- hexagonal Gd3CoAlS7 in P63: r²SCAN dE_g/dP -49.7 meV/GPa, calculated volumetric deformation potential of the energy gap 3.24 eV, calculated change in the smallest direct energy gap per unit volumetric strain 1.97 eV, slope of ln(magnetic moment) vs. ln(volume) 0.01, incompressibility K 65.1 GPa
- hexagonal Sm3FeGaS7 in P63: r²SCAN (remark: 4f levels left out; 4f moments left out) dE_g/dP -14.8 meV/GPa, calculated volumetric deformation potential of the energy gap 0.96 eV, calculated change in the smallest direct energy gap per unit volumetric strain 0.28 eV, slope of ln(magnetic moment) vs. ln(volume) 0.15, incompressibility K 64.8 GPa
- Zn(H2SO4)2(HSO4)2 in P21/c: r²SCAN+rVV10 dE_g/dP 59.6 meV/GPa, calculated volumetric deformation potential of the energy gap -1.28 eV, calculated change in the smallest direct energy gap per unit volumetric strain -2.05 eV, incompressibility K 21.5 GPa
- Al3BC3 in P63/mmc: r²SCAN dE_g/dP 3.2 meV/GPa, calculated volumetric deformation potential of the energy gap -0.51 eV, calculated change in the smallest direct energy gap per unit volumetric strain -0.17 eV, incompressibility K 159 GPa; vs measured: Al3BC3 (phase not stated): bulk modulus 123 GPa (ceramic)
- tetragonal Ba3Sn2 in P43212: r²SCAN dE_g/dP 25.3 meV/GPa, calculated volumetric deformation potential of the energy gap -0.70 eV, calculated change in the smallest direct energy gap per unit volumetric strain -0.73 eV, incompressibility K 27.8 GPa
- tetragonal lanthanum oxyselenide in I4/mmm: r²SCAN dE_g/dP 18.8 meV/GPa, calculated volumetric deformation potential of the energy gap -1.39 eV, calculated change in the smallest direct energy gap per unit volumetric strain -0.91 eV, incompressibility K 74.2 GPa
- BaAg2SiTe3Se in P1: r²SCAN+rVV10 dE_g/dP -135 meV/GPa, calculated volumetric deformation potential of the energy gap 3.77 eV, calculated change in the smallest direct energy gap per unit volumetric strain 3.77 eV, incompressibility K 27.9 GPa
- BaZnPF in P4/nmm: r²SCAN dE_g/dP -2.3 meV/GPa, calculated volumetric deformation potential of the energy gap 0.14 eV, calculated change in the smallest direct energy gap per unit volumetric strain 0.14 eV, incompressibility K 59.9 GPa
- Ag2Mo3Te3O16 in C2: r²SCAN dE_g/dP -114 meV/GPa, calculated volumetric deformation potential of the energy gap 4.13 eV, calculated change in the smallest direct energy gap per unit volumetric strain 3.99 eV, incompressibility K 36.2 GPa
- quadruple perovskite DyCu3Fe4O12 in Im-3: r²SCAN+U (remark: 4f levels left out; 4f moments left out) dE_g/dP -7.2 meV/GPa, calculated volumetric deformation potential of the energy gap 1.54 eV, calculated change in the smallest direct energy gap per unit volumetric strain 1.69 eV, slope of ln(magnetic moment) vs. ln(volume) 0.14, incompressibility K 212 GPa
- Er(ClO4)3 in P63/m: r²SCAN (remark: 4f levels left out) dE_g/dP 80.3 meV/GPa, calculated volumetric deformation potential of the energy gap -2.32 eV, calculated change in the smallest direct energy gap per unit volumetric strain -2.67 eV, incompressibility K 28.8 GPa
- orthorhombic SrBiO2I in Cmcm: r²SCAN dE_g/dP -40.1 meV/GPa, calculated volumetric deformation potential of the energy gap 1.50 eV, calculated change in the smallest direct energy gap per unit volumetric strain -0.82 eV, incompressibility K 37.3 GPa